| crystal | symmetry | theory | remark | result |
|---|---|---|---|---|
| Tl3NpSe4 | C2/c | r2SCAN+rVV10 | - | VBM offset between the two spin channels 0.03 eV; opposite-spin conduction band edge above the CBM 0.13 eV |
| MnCoPtGa | F4̄3m | DFT-r2SCAN | metallic, and in good metals electrons carry most of the heat | K/G 2.49; longitudinal wave speed c_L 4.86 km/s; transverse elastic wave velocity v_t 2.48 km/s; average speed of sound 2.78 km/s; Debye temperature θ_D 349 K; κ_L,min 0.97 W m⁻¹ K⁻¹ |
| Co₄Sb₃As | Pmm2 | DFT-HSE06 | - | calculated E_g 0.0 eV |
| Ba₂NiTe₄O₁₀Cl₂ | P1̄ | r2SCAN+U | - | elastic constant C24 -8.8 GPa; elastic constant C25 -5.3 GPa; elastic constant C26 8.6 GPa; elastic constant C34 -4.3 GPa; elastic constant C35 -6.9 GPa; elastic constant C36 6.5 GPa |